First-principles data

## Nb4CuIn [I422]
r²SCAN-L results
computed bandgap: 0.00 eV

## LiAl2 [Fm-3m]
LDA results
computed bandgap: 0.00 eV

## MgInAlO4 [R3m]
PBEsol0 results
computed bandgap: 4.95 eV

## RbKBaSnI6 [R3]
PBEsol results
computed bandgap: 2.81 eV

## Ti3TaSe6Te2 [P2/m]
rev-vdW-DF2 results
computed bandgap: 0.00 eV

## InAlN2 [R-3m], +1.6% biaxial strain in the (11-20) plane, other dimensions held
r²SCAN results
computed bandgap: 2.18 eV
experimental value: Al0.5In0.5N (alloy, wurtzite, P63mc): optical gap 2.56 eV (film, sputtered on sapphire, degenerate n-type 10^20-10^21 cm-3, Burstein-Moss shifted)

## α-SnS [Pnma], -2.4% biaxial strain in the (010) plane
HSE06 results
computed bandgap: 1.36 eV
experimental value: unstrained SnS (orthorhombic, Pnma): band gap 1.08 eV (single crystal, 300 K, indirect, optical absorption)

## NiAl4 [R-3m], using the AgAl4 cell parameters
HSE06 results
computed bandgap: 0.00 eV

## Ba2La2Ag2SeS5 [Cm], on the lattice of Sr2La2Ag2SeS5
HSE06 results
computed bandgap: 1.88 eV

## LiNbRhIn [F-43m]
HSE06 results
computed bandgap: 1.11 eV

## Pt3ZnGa2 [P4/mmm]
HSE12s results
computed bandgap: 0.00 eV

## Ag4OBrI [I4mm]
r²SCAN results
computed bandgap: 0.22 eV

## Au5Ni [P4/mmm], using the Pt5Ni cell parameters
HISS results
computed bandgap: 0.00 eV

## SrSnO3 [Imma]
PBEsol results
computed bandgap: 1.91 eV
experimental value: SrSnO3 (perovskite, Pnma): optical gap 4.06 eV

## Nb2VCu [Ama2]
HSE06 results
computed bandgap: 0.00 eV

## Sr2Al3Ge [P-6m2]
optB86b-vdW results
computed bandgap: 0.00 eV